Task: estimate the optB88-vdW//r2SCAN+rVV10 result for the reaction C4H10O3P* + H2 → BuPO3H2 + H* at a full inhibitor layer of butylphosphonic acid (bound by BuPO3H2 → PC4H10O3* + ½ H2; 5.4 per nm²) on clean cobalt (0001) surface (cell footprint 1.47 nm²) (remark: r2SCAN+rVV10 missed its lab check on layers' densities and losses).
Answer: transition-state energy (relative to the separated reactants) 0.97 eV, largest barrier from a minimum on the path itself 0.74 eV, reaction energy (from the separated reactants to the adsorbed products) 0.37 eV, reaction energy (from the separated reactants to the separated products) 1.70 eV and desorption energy of the gaseous product 1.33 eV

Q: What does rev-vdW-DF2//r2SCAN+rVV10 give for the reaction [C4H9S]* + ZrCp(NMe2)3 → NMe2* + [C4H9S]Zr(C5H5)(NMe2)2 (ZrCp(NMe2)3 = (cyclopentadienyl)tris(dimethylamido)zirconium) at a full inhibitor layer of butanethiol (bound by BuSH + OH* → C4H9S* + H2O; 3.3 per nm²), less one molecule per cell, on amorphous HfO2 with 6.7 OH per nm² (1.19 nm² cell) (remark: not checked against measurements; in the adsorbed product the ligand only bridges to the surface; one patch of a glass that a learned potential made)?
A: The reaction energy (from the separated reactants to the adsorbed products) is -0.22 eV.

Task: estimate the transition-state theory on rev-vdW-DF2//r2SCAN+rVV10 result for the reaction Ru(EtCp)* + H2 → RuH(EtCp)* + H* (with that H on an atom that held the fragment) on hydroxylated monoclinic ZrO2(-111), with 4.5 bridging OH per nm², carrying the product of O-H* + Ru(EtCp)(dmpd) → O-Ru(EtCp)* + Hdmpd (supercell area 1.33 nm², p$_{gas}$ = 10 Pa) (remark: not checked against measurements; a barrierless path may exist; the reference surface relaxed to a lower form; the surface rearranged as it relaxed; with estimated vibrations).
Answer: log10 of the reverse rate constant in s⁻¹ (250 °C) 5.1

Task: estimate the transition-state theory on rev-vdW-DF2//r2SCAN+rVV10 result for H2 adsorbed on TiN(111), with a full layer of O in the places of the next N, and H on one O in three, carrying the product of O-H* + CoCp(CO)2 → O-Co(CO)2* + CpH (supercell area 0.93 nm², p$_{gas}$ = 10 Pa) (remark: not checked against measurements; includes a rearrangement of the surface; the precursor's own reaction is doubtful).
Answer: log10 of the equilibrium fractional coverage by the intact molecule, ignoring reactions (250 °C) -8.4

Q: What does transition-state theory on rev-vdW-DF2//r2SCAN+rVV10 give for the reaction [C4H9S]* + MoO2Cl2 → Cl* + [C4H9S]MoO2Cl at a full inhibitor layer of butanethiol (bound by BuSH → C4H9S* + ½ H2; 5.7 per nm²) on clean iridium (111) surface (supercell area 1.59 nm², p$_{gas}$ = 10 Pa) (remark: not checked against measurements; from a constrained structure, not a true saddle; the top may be a constrained point on the way into the layer; with estimated vibrations)?
A: The Arrhenius activation energy of the reaction from the adsorbed state (400 °C) is 2.57 eV, the log10 of the rate constant of the reaction from the adsorbed state in s⁻¹ (400 °C) is -7.1 and the log10 of the reaction probability per collision (400 °C) is -20.8.

Q: What does rev-vdW-DF2//r2SCAN+rVV10 give for the reaction N-H* + Ni(dmap)2 → N-Ni(dmap)* + Hdmap (Ni(dmap)2 = bis(1-dimethylamino-2-propoxo)nickel) on amorphous Si$_3$N$_4$ with surface densities of 4.3 NH$_2$ and 4.3 NH per nm² (cell footprint 2.33 nm²) (remark: not checked against measurements; its edge-sharing tetrahedra may be unusually reactive; one patch of a glass that a learned potential made; the slab has a lower form)?
A: The reaction energy (from the separated reactants to the separated products) is 0.85 eV and the reaction energy (from the separated reactants to the separated products, with the surface annealed) is 0.63 eV.

Q: What does rev-vdW-DF2//r2SCAN+rVV10 give for the reaction MoCl5 → MoCl4* + Cl* at a full inhibitor layer of FC6H4NH2 (bound by FC6H4NH2 → C6H5NF* + ½ H2; 2.6 per nm²), less one molecule per cell, on bare Mo(110) (1.54 nm² cell) (remark: not checked against measurements)?
A: The reaction energy (from the separated reactants to the adsorbed products) is -4.67 eV.

Q: What does transition-state theory on rev-vdW-DF2//r2SCAN+rVV10 give for bis(diethylamino)silane adsorbed on a full inhibitor layer of butanethiol (bound by BuSH → C4H9S* + ½ H2; 6.1 per nm²), less one molecule per cell, on clean copper (111) surface (supercell area 1.48 nm², p$_{gas}$ = 10 Pa) (remark: not checked against measurements; with estimated vibrations)?
A: The log10 of the equilibrium fractional coverage by the intact molecule, ignoring reactions (250 °C) is -10.2.

Q: What does transition-state theory on optB88-vdW//r2SCAN+rVV10 give for the reaction N-H* + Hf(NMe2)4 → N-Hf(NMe2)3* + HNMe2 (Hf(NMe2)4 = tetrakis(dimethylamido)hafnium) at a full inhibitor layer of (dimethylamino)trimethylsilane (bound by SiMe3(NMe2) + H* → SiC3H9* + C2H7N; 2.5 per nm²) on amorphous Si$_2$N$_2$O surface terminated with 1.7 NH$_2$, 3.4 OH and 3.4 NH groups per nm² (supercell area 1.18 nm², p$_{gas}$ = 10 Pa) (remark: not checked against measurements; its edge-sharing tetrahedra may be unusually reactive; one patch of a glass that a learned potential made; the slab has a lower form; with estimated vibrations)?
A: The log10 of the net rate per site in s⁻¹, ignoring competing reactions (150 °C) is -24.8, the log10 of the net rate per site in s⁻¹, ignoring competing reactions (250 °C) is -21.8 and the log10 of the net rate per site in s⁻¹, ignoring competing reactions (350 °C) is -19.8.

Task: estimate the transition-state theory on optB88-vdW//r2SCAN+rVV10 result for the reaction HfCl4 → HfCl3* + Cl* at a full inhibitor layer of acetone (bound by acetone → C3H5O* + ½ H2; 4.4 per nm²), less one molecule per cell, on clean ruthenium (0001) surface (supercell area 1.57 nm², p$_{gas}$ = 10 Pa) (remark: not checked against measurements; from a constrained structure, not a true saddle; the inhibitors move aside, over an unknown barrier; with estimated vibrations).
Answer: log10 of the rate constant of the reaction from the adsorbed state in s⁻¹ (250 °C) 11.0, log10 of the reverse rate constant in s⁻¹ (250 °C) 11.3 and log10 of the forward rate per site in s⁻¹, ignoring the reverse reaction (250 °C) 4.1

Task: estimate the transition-state theory on rev-vdW-DF2//r2SCAN+rVV10 result for the reaction HfCl4 → HfCl3* + Cl* (opening one of the surface's Si-O bonds) on α-cristobalite SiO2(101) with 4.9 OCH3 per nm² (1.63 nm² cell, gas at 10 Pa) (remark: this method missed its lab check on sticking probabilities; a higher saddle may lie on the way; the product can fall back, so it assumes a further step that takes 1 s; with estimated vibrations).
Answer: log10 of the net rate per site in s⁻¹, ignoring competing reactions (150 °C) -24.3, log10 of the net rate per site in s⁻¹, ignoring competing reactions (250 °C) -22.5, log10 of the net rate per site in s⁻¹, ignoring competing reactions (350 °C) -21.3 and log10 of the net rate per site in s⁻¹, ignoring competing reactions (450 °C) -20.4

Q: What does transition-state theory on optB88-vdW//r2SCAN+rVV10 give for MoO2Cl2 adsorbed on a full inhibitor layer of butylphosphonic acid (bound by BuPO3H2 → PC4H10O3* + H*; 2.8 per nm²) on wurtzite CoO(0001) with 5.7 bridging OH per nm² (a model of cobalt's native oxide) (1.40 nm² cell) (remark: not checked against measurements; this method nearly closes the oxide's gap; with estimated vibrations)?
A: The Arrhenius activation energy of molecular desorption (400 °C) is 1.25 eV, the log10 of the rate constant of molecular desorption in s⁻¹ (250 °C) is 6.9, the log10 of the rate constant of molecular desorption in s⁻¹ (400 °C) is 9.6 and the log10 of the rate constant of molecular desorption in s⁻¹ (550 °C) is 11.3.

Q: What does transition-state theory on r2SCAN+rVV10 give for triisobutylaluminium adsorbed on a full inhibitor layer of aniline (bound by aniline → C6H6N* + ½ H2; 2.7 per nm²), less one molecule per cell, on clean tungsten (110) surface (supercell area 1.48 nm², p$_{gas}$ = 10 Pa) (remark: not checked against measurements; with estimated vibrations)?
A: The log10 of the equilibrium fractional coverage by the intact molecule, ignoring reactions (250 °C) is 0.0.

Q: What does r2SCAN+rVV10 give for MoCl5 adsorbed on a full inhibitor layer of benzoic acid (bound by PhCOOH + OH* → C7H5O2* + H2O; 4.5 per nm²), less one molecule per cell, on a-Al$_2$O$_3$ (7.2 OH/nm²) (cell footprint 1.11 nm²) (remark: one patch of a glass that a learned potential made; the slab has a lower form)?
A: The shortest distance from the molecule's Cl to an inhibitor's C is 3.22 Å, the height of the precursor's Mo above the undisturbed layer's top heavy atom is 0.7 Å and the net Bader charge of the adsorbed molecule is -0.08 e.

Q: What does transition-state theory on optB88-vdW//r2SCAN+rVV10 give for H2 adsorbed on amorphous WO3 with 4.1 OH per nm² (a model of tungsten's native oxide), carrying the product of O-H* + Ru(cymene)(chd) → O-Ru(chd)(cymene·H)* (cell footprint 1.46 nm²) (remark: not checked against measurements; one patch of a glass that a learned potential made)?
A: The Arrhenius activation energy of molecular desorption (250 °C) is 0.01 eV, the log10 of the rate constant of molecular desorption in s⁻¹ (150 °C) is 11.9, the log10 of the rate constant of molecular desorption in s⁻¹ (250 °C) is 12.0, the log10 of the rate constant of molecular desorption in s⁻¹ (350 °C) is 12.0 and the log10 of the rate constant of molecular desorption in s⁻¹ (450 °C) is 11.9.

Q: What does r2SCAN+rVV10 give for Mo(CO)6 adsorbed on unpassivated (111)-oriented CoSi$_2$ with a terminal Si-Co-Si trilayer (cell footprint 1.10 nm²) (remark: a lower, reacted state exists; includes a rearrangement of the surface; the adsorbed molecule has a nearly broken bond)?
A: The shortest distance from the molecule's C to the surface's Co is 1.80 Å, the shortest distance from the molecule's O to the surface's Si is 1.74 Å, the shortest distance from the molecule's C to the surface's Si is 1.97 Å, the elongation of the molecule's most stretched Mo-C bond on adsorption is 24 % and the net Bader charge of the adsorbed molecule is -2.51 e.

Q: What does rev-vdW-DF2//r2SCAN+rVV10 give for the reaction MoCl5 → MoCl4* + Cl* at a full inhibitor layer of (dimethylamino)trimethylsilane (bound by SiMe3(NMe2) + H* → SiC3H9* + C2H7N; 2.7 per nm²) on amorphous MoO3 with 4.1 OH per nm² (a model of molybdenum's native oxide) (1.46 nm² cell) (remark: not checked against measurements; a product has no bond to the surface, and might desorb; an electron may have moved between the precursor and the surface; its electronic state is in doubt; may be too low, as electrons probably enter the slab's coarsely sampled conduction band; one patch of a glass that a learned potential made)?
A: The reaction energy (from the separated reactants to the adsorbed products) is -0.81 eV.

Task: estimate the transition-state theory on optB88-vdW//r2SCAN+rVV10 result for the reaction [C2H5O]* + Hf(NMe2)4 → NMe2* + [C2H5O]Hf(NMe2)3 (Hf(NMe2)4 = tetrakis(dimethylamido)hafnium) at a full inhibitor layer of ethanol (bound by EtOH → C2H5O* + ½ H2; 7.8 per nm²), less one molecule per cell, on distorted bare cubic TaN(100) surface (supercell area 1.54 nm², p$_{gas}$ = 10 Pa) (remark: not checked against measurements; a structure isn't fully relaxed; from a constrained structure, not a true saddle; its electronic state is in doubt; the final products' energy is unknown; the ideal slab's distortion is peculiar to this cell; with estimated vibrations).
Answer: log10 of the net rate per site in s⁻¹, ignoring competing reactions (150 °C) -58.9, log10 of the net rate per site in s⁻¹, ignoring competing reactions (250 °C) -49.3 and log10 of the net rate per site in s⁻¹, ignoring competing reactions (350 °C) -42.8

Task: estimate the transition-state theory on optB88-vdW//r2SCAN+rVV10 result for the reaction MoO2Cl2 → MoO2Cl2* (between the inhibitors) at a full inhibitor layer of butanethiol (bound by BuSH → C4H9S* + H*; 4.4 per nm²), less one molecule per cell, on clean NiSi(010) (Pnma setting, b the shortest axis) (supercell area 1.13 nm², p$_{gas}$ = 10 Pa) (remark: not checked against measurements; from a constrained structure, not a true saddle; the reference layer relaxed to a lower form; the slab has a lower form; the top may be a constrained point on the way into the layer; with estimated vibrations).
Answer: log10 of the rate constant of the reaction from the adsorbed state in s⁻¹ (400 °C) 9.1

Q: What does transition-state theory on rev-vdW-DF2//r2SCAN+rVV10 give for the reaction SiH3Cl → SiH3* + Cl* (opening one of the surface's Si-Ge bonds) on Cl-terminated Si$_{0.5}$Ge$_{0.5}$(100)-(2×1) (one Cl per dimer atom) (supercell area 1.22 nm², p$_{gas}$ = 10 Pa) (remark: this method missed its lab check on sticking probabilities; a lower path may exist; one random arrangement of the alloy; with estimated vibrations)?
A: The log10 of the rate constant of the reaction from the adsorbed state in s⁻¹ (250 °C) is -10.5.

Q: What does r2SCAN+rVV10 give for the reaction Ru(C5H5)Et(CO)* + H2 → Ru(C5H5)Et(CO)(H2) (which leaves the surface, with the co-reactant's H-H bond parted) on AlN(0001), with NH2 on three in four of the top Al atoms and NH3 on the rest, carrying the product of RuCpEt(CO)2 → Ru(C5H5)Et(CO)* + CO (cell footprint 1.00 nm²) (remark: not checked against measurements; the polar slab has an unscreened field; the precursor's own reaction is doubtful)?
A: The activation barrier (from the adsorbed state) is 0.68 eV, the transition-state energy (relative to the separated reactants) is 0.59 eV, the reaction energy (from the separated reactants to the adsorbed products) is -0.46 eV, the reaction energy (from the separated reactants to the separated products) is 0.10 eV and the desorption energy of the gaseous product is 0.56 eV.

Task: estimate the transition-state theory on ωB97M-V//r2SCAN+rVV10 result for dicarbonyl(methylcyclopentadienyl)(nitrosyl)molybdenum adsorbed on a-Ta$_2$O$_5$ (4.7 OH/nm²) (cell footprint 1.27 nm²) (remark: not checked against measurements; one patch of a glass that a learned potential made; the slab has a lower form).
Answer: Arrhenius activation energy of molecular desorption (250 °C) 1.38 eV, log10 of the rate constant of molecular desorption in s⁻¹ (150 °C) 2.5, log10 of the rate constant of molecular desorption in s⁻¹ (250 °C) 5.7, log10 of the rate constant of molecular desorption in s⁻¹ (350 °C) 7.8 and log10 of the rate constant of molecular desorption in s⁻¹ (450 °C) 9.3

Q: What does transition-state theory on rev-vdW-DF2//r2SCAN+rVV10 give for the reaction MoOCl3* + H2 → MoHOCl2* + HCl on disordered RuO2 layer on Ru(0001), with 3.8 OH per nm² (a model of ruthenium's native oxide), carrying the product of O-H* + MoOCl4 → O-MoOCl3* + HCl (supercell area 1.57 nm², p$_{gas}$ = 10 Pa) (remark: not checked against measurements; its electronic state is in doubt; one patch of a glass that a learned potential made)?
A: The Arrhenius activation energy of the reaction from the adsorbed state (250 °C) is 0.97 eV, the log10 of the rate constant of the reaction from the adsorbed state in s⁻¹ (250 °C) is 1.6, the log10 of the reverse rate constant in s⁻¹ (250 °C) is 10.2, the Arrhenius activation energy of desorption of the gaseous product (250 °C) is 0.11 eV, the log10 of the rate constant of desorption of the gaseous product in s⁻¹ (250 °C) is 12.5 and the log10 of the reaction probability per collision (250 °C) is -12.3.

Q: What does rev-vdW-DF2//r2SCAN+rVV10 give for the reaction [C6H6N]* + MoCl5 → Cl* + [C6H6N]MoCl4 at a full inhibitor layer of aniline (bound by aniline + OH* → C6H6N* + H2O; 3.3 per nm²), less one molecule per cell, on (0001)-oriented hexagonal La$_2$O$_3$ with a hydroxyl-terminated surface carrying 10.0 OH sites per nm² (cell footprint 1.20 nm²) (remark: not checked against measurements; the adsorbed precursor is ionized, so this holds only at about one per cell; the slab has a lower form; the surface has many forms, and lower ones may exist)?
A: The activation barrier (from the adsorbed state) is 0.15 eV.